| formula | symmetry | system | method | remark | result |
|---|---|---|---|---|---|
| AgCoCu | I4mm, #107 | at 8 GPa | HSE06 | - | volume 13.4 Å³ per atom |
| Ga₂O₅Zr | Cmcm, #63 | - | r2SCAN | - | electron effective mass 0.39 electron masses |
| As₂OPb₄ | I4mm, #107 | - | GAM | - | formation energy -0.07 eV per atom |
| Bi₃O₂S₄Sb | Cm, #8 | - | LDA | doubtful | electron effective mass 0.30 electron masses |
| NbPdSi | Pnma, #62 | (001) in-plane biaxial strain of +1% | HSE12 | - | density of states within about 0.4 eV of the Fermi level 0.372 states/eV per atom; energy relative to the unstrained cell 2.833 meV/atom; mean in-plane stress, positive in tension 3.245 GPa |
| Au3Li4 | Immm | - | PET-OMat-S (machine-learned potential) | - | shear modulus (Hill average) 18.19 GPa; Young's modulus (Hill average) 48.85 GPa; Poisson's ratio (Hill average) 0.343; longitudinal speed of sound in a polycrystal 2.817 km/s; transverse speed of sound in a polycrystal 1.378 km/s; elastic Debye temperature 185.5 K |
| AlZn2SbO6 | R3 | on the lattice of ScZn2SbO6 | MACE-MPA-0 (machine-learned potential) | - | elastic constant C44 40.35 GPa; Poisson's ratio (Hill average) 0.296; longitudinal speed of sound in a polycrystal 5.932 km/s; transverse speed of sound in a polycrystal 3.192 km/s; elastic Debye temperature 470.0 K |
| HfO | P6̄2m, #189 | -2% uniaxial strain parallel to [112̄0] | r2SCAN | doubtful: the gap is so narrow that the bands may be crossed or inverted | calculated band gap 0.14 eV |
| bcc Sn | - | at 1.5 GPa | PBEsol | - | density of states within about 0.2 eV of the Fermi level 0.554 states/eV per atom; mean Fermi velocity 15.33 10⁵ m/s |
| Cl₃Ge | R3̄, #148 | at 1 GPa | LDA (VWN) | - | calculated band gap 3.36 eV |
| Sn6Ge7Si3 | Pm | - | PBEsol | - | calculated band gap 0.00 eV |
| ClNU | P4/nmm, #129 | +1% uniaxial strain parallel to [001] | PBEsol | doubtful | density of states within about 0.2 eV of the Fermi level 1.754 states/eV per atom; spin polarisation near the Fermi level 98.86 % |
| B1 MgTe | - | - | RPA@r2SCAN | - | energy relative to the P-3m1 structure -24.13 meV/atom |
| AgNb₄ | I4/m, #87 | lattice parameters set to Mo₄Ag values | r2SCAN | - | mean distance to the nearest neighbour 2.729 Å; mean distance from the Nb site to its 14 nearest neighbours 2.928 Å |
| KBa2O6Cl | R-3m | - | r2SCAN | - | median energy of the optical transitions 10.01 eV |
| InGa3P3As | R3m | - | PBEsol | - | formation energy -0.29 eV per atom |
| O₆SeY₂ | I4̄2m, #121 | lattice parameters set to Y₂SO₆ values | LDA | - | electron effective mass 0.66 electron masses |
| O₂Sr | I4/mmm, #139 | at 9 GPa | r2SCAN | - | hole mass (harmonic mean over directions) 2.271 m_e |
| Al₃As₂Sb | Immm, #71 | - | HSE06 | - | formation energy -0.17 eV per atom |
| AuFeY₂ | P4/mmm, #123 | (001) in-plane biaxial strain of -0.75% | PBEsol | - | strain normal to the (001) plane 0.586 % |
| Ge₃S₅Se | R3, #146 | - | rev-vdW-DF2 | - | calculated band gap 0.36 eV |
| MgReS₄ | Cmmm, #65 | - | TPSS | - | magnetic moment 0.14 μB per atom |
| Pt₄SSe₉Ta | P3m1, #156 | - | LDA | - | density of states within about 0.4 eV of the Fermi level 0.275 states/eV per atom |
| CdPb₃Se₄ | Amm2, #38 | at 3 GPa | M08-SO | - | calculated smallest direct gap 2.925 eV; median energy of the optical transitions 5.274 eV |
| PtV2S6 | C2/m | -1% uniaxial strain along [010] | r2SCAN+D3(BJ) | - | longest distance from V to its first shell of neighbours 2.479 Å; mean transverse strain 0.187 % |
| BaO₆SrTaZr | P4/nmm, #129 | applied [001]–[110] shear of +2.25% | r2SCAN | - | mean distance to the nearest neighbour 2.188 Å; longest distance from Ba to its first shell of neighbours 2.979 Å |
| K₃NiO₂ | P4₂/mnm, #136 | - | LDA+SOC | - | density of states within about 0.4 eV of the Fermi level 0.483 states/eV per atom; largest spin moment on one atom 0.740 μB; largest orbital moment on one atom, in size 0.086 μB |
| Co₄Ir₂MoTi | Amm2, #38 | - | r2SCAN | - | density of states within about 0.2 eV of the Fermi level 0.704 states/eV per atom; shear modulus (Hill average) 149.9 GPa; Young's modulus (Hill average) 382.7 GPa; Poisson's ratio (Hill average) 0.277; longitudinal speed of sound in a polycrystal 6.156 km/s; transverse speed of sound in a polycrystal 3.421 km/s |
| V2Pt3 | Immm | at 1.5 GPa | r2SCAN | - | longest distance from Pt to its first shell of neighbours 2.792 Å; change in volume -0.569 % |
| CuNb13O33 | C2/m | +1.5% biaxial strain in the (100) plane | HSE06 | - | calculated band gap 2.05 eV |
| BaCaP₂Se₃Te₃ | P1, #1 | - | GLLB-SC | - | hole mass (harmonic mean over directions) 0.615 m_e |
| YFeIn | C2/m | at 2 GPa | HSE06 | doubtful: it relaxed to a cell whose proportions differ from the given one's by over 8% | density of states within about 0.2 eV of the Fermi level 0.412 states/eV per atom; spin polarisation near the Fermi level 2.98 %; largest spin moment on one atom 2.903 μB |